Calculations on the (100) surface of CoCu2Sr2O2Se2 (I4/mmm, no. 139) (film 5.8 angstroms in thickness) with PBEsol yield a work function of 3.46 eV.

Calculations on the (100) surface of Zn4AgNi (C2/m, no. 12) (film 8.6 angstroms in thickness) with PBEsol yield a work function of 3.84 eV.

With PBEsol, we obtain for a thin film exposing the (100) face of Pd4SrSi4 (slab thickness of about 8 Å, indexed in the ordered cell, Pd atoms nearest the surface replaced with Ni) a work function of 4.25 eV.

With r2SCAN, we obtain for a neutral S vacancy (site 1 of 3) in a sheet of Hf2S3Te (36-atom cell) (remark: doubtful) a work function of 4.63 eV.

With PBEsol, we obtain for the (001) surface of SnCr4S8 (F-43m, no. 216) (film 5.0 angstroms in thickness) a work function of 5.09 eV.

With HISS, we obtain for the (110) surface of PdTa5 (P4/mmm, no. 123) (film 9.3 angstroms in thickness) a work function of 4.75 eV.

With PBEsol, we obtain for the (110) surface of Ag2PdY3 (P4/mmm, no. 123) (film 7.5 angstroms in thickness) a work function of 3.31 eV.

With r2SCAN, we obtain for the (100) surface of AlGa2Ta (I4/mmm, no. 139) (film 11.4 angstroms in thickness) a work function of 4.31 eV.

Calculations on the (100) surface of WRuNi2 (I-4m2) (7.4 Å film) with PBEsol yield a work function of 4.83 eV.

Calculations on the (11-20) surface of AuEuAs (P6_3/mmc, no. 194) (film 6.6 angstroms in thickness) with r2SCAN yield a work function of 3.82 eV.

Calculations on the (11-20) surface of Al3AgNiPt (P3m1, no. 156) (film 7.2 angstroms in thickness) with EV93 yield a work function of 3.99 eV.

Calculations on the (001) surface of La2Sb (P4/nmm) (9.0 Å film) with PBEsol yield a work function of 2.22 eV.